Simulation summary

PBE run on cristobalite-type boron phosphate (space group I4̄), Sn substituting for P, 1 in 5 finished: total spin moment m_s of the cell = 1 μ_B, maximum local spin moment = 0.135 μ_B
r2SCAN run on (112̄0) rhombohedral ordered Hg₀.₄Zn₀.₆S surface (space group R3m), 7.8 Å film finished: EA = 4.29 eV
PBE run on (110) alpha-copper indium diselenide surface, 4.2 Å film finished: average nearest-neighbor distance = 2.458 Å, slab thickness d between the centres of the outermost atoms = 2.703 Å, closest atom–atom distance = 2.352 Å
PBE run on (100) h-TiAl₂ surface, 5.9 Å film finished: vacuum work function = 3.89 eV
PBE run on (101̄0) trigonal Al₆C₃SeS₂ surface (space group P31m), 10.4 Å film finished: IP = 4.62 eV
PBE run on (100) tetragonal Zr₃Ga₂ surface (space group P4/mbm), 14.5 Å film finished: vacuum work function = 3.22 eV
r2SCAN+D3(BJ) run on (110) C54 titanium disilicide surface (space group Fddd), 8.2 Å film finished: surface energy σ = 2.74 J/m^2
PBEsol run on SrCuO2 (space group Cmcm) finished: electronic density of states near the Fermi level (within about 0.2 eV) = 0.170 states/eV per atom
SevenNet-l3i5 (machine-learned potential) run on rhombohedral bismuth, neutral H interstitial, 32-atom cell, from the pure elements finished: energy of formation = 0.79 eV
HSE06 run on (001) monoclinic TiGe₂O₆ surface (space group C2), 5.9 Å film finished: calculated direct gap E_g,dir = 4.509 eV
mBJ run on hexagonal Ti₃MnO₈ (space group P6₃mc), neutral antisite Mn on the Ti sublattice, 24-atom cell (remark: doubtful) finished: calculated widest gap in the density of states around E_F = 1.911 eV, calculated energy separation between the highest filled and lowest empty states = 1.911 eV
r2SCAN run on monoclinic Ga₅AlP₃As₃ (space group Pm), neutral F interstitial, 24-atom cell finished: maximum host-atom displacement = 0.320 Å
PBEsol+D3 run on (001) rutile-type calcium bromide surface, 4.4 Å film (remark: doubtful: it includes the strain energy of another functional's geometry) finished: surface energy σ = 0.31 J/m^2
LDA run on (010) orthorhombic HfWO₄ surface (space group Cmmm), 10.5 Å film finished: vacuum work function = 3.70 eV
r2SCAN run on (010) monoclinic Na₆ZnSn₂ surface (space group C2/m), 8.1 Å film finished: electronic density of states near the Fermi level (within about 0.2 eV) = 0.361 states/eV per atom
PET-OMAD-S (machine-learned potential) run on (001) anatase-type zirconium dioxide surface, 5.3 Å film finished: surface energy σ = 1.21 J/m^2; vs experimental value: ZrO2 (amorphous): mean surface energy 0.7 J/m² (surface enthalpy, derived from calorimetric data)
r2SCAN run on Ba2SrPbHf4O12 (space group I4/mmm) finished: V/N = 14.2 Å³/atom
SCAN run on (112̄0) hexagonal tantalum phosphide surface (space group P6̄m2), 16.4 Å film finished: vacuum work function = 4.18 eV
PBE run on cubic Laves phase TiCo₂, Mo substituting for Ti, 1 in 8 finished: electronic density of states near the Fermi level (within about 0.4 eV) = 1.438 states/eV per atom, electron spin polarization in an energy window around E_F = -6.50 %, maximum local spin moment = 0.225 μ_B
PBE+D3(BJ) run on monoclinic Ga₃PAs₂ (space group Cm), Ge substituting for As (site 1 of 4), 1 in 8 finished: energy of substitution = 1.14 eV
vdW-DF-cx run on epsilon-molybdenum(VI) oxide, isolated sheet, 1 layer finished: EA = 6.89 eV; vs experimental value: MoO3 (Pnma): electron affinity 6.4 eV
PBEsol run on rhombohedral potassium tetraselenoantimonate (space group R3c), Cl substituting for Se (4-fold site), 1 in 16 finished: calculated widest gap in the density of states around E_F = 0.795 eV, calculated energy separation between the highest filled and lowest empty states = 0.056 eV
PBEsol run on (100) monoclinic ordered Ge₀.₂₅Si₀.₇₅ surface (space group C2/m), 6.3 Å film, hydrogen-capped finished: E_surf with the bulk solid and H₂ molecules as reference states = 0.226 J/m^2
LDA run on Sn2Ge2S3Te (space group Pm), sheet, 2 layers finished: calculated band gap E_g = 0.22 eV
vdW-DF-cx run on tetragonal ScTiN₂ (space group P4/mmm) finished: electronic density of states near the Fermi level (within about 0.4 eV) = 0.290 states/eV per atom
PBE run on monoclinic ordered In₀.₅Ga₀.₅ScO₃ (space group Cm) finished: V/N = 13.1 Å³/atom
r2SCAN+rVV10 run on (100) orthorhombic CoNiB₂ surface (space group Pmn2₁), 5.9 Å film (remark: doubtful: it includes the strain energy of another functional's geometry) finished: surface energy σ = 3.32 J/m^2
PBEsol run on molybdenum disilicide, (100)-oriented slab, about 8 Å thick, with V for the outermost Mo finished: average nearest-neighbor distance = 2.539 Å, height difference Δz between the highest and lowest atoms = 6.241 Å, minimum distance d_min from a substitution site to any atom in the rest of the slab = 2.499 Å
rVV10 run on MnFePBr (space group Pmm2), sheet, 4 layers finished: cleavage energy E_cl = 0.56 J/m^2
PBE run on CaMg₂Bi₂, (112̄0)-oriented slab, about 10 Å thick finished: IP = 4.12 eV
HSE06 run on (112̄0) trigonal GaAlNP surface (space group P3m1), 5.3 Å film finished: calculated direct gap E_g,dir = 2.164 eV
r2SCAN+rVV10 run on orthorhombic ordered W₀.₅Mo₀.₅O₃ (space group Pmn2₁), isolated sheet, 2 layers (remark: doubtful: it includes the strain energy of another functional's geometry) finished: cleavage energy E_cl = 0.45 J/m^2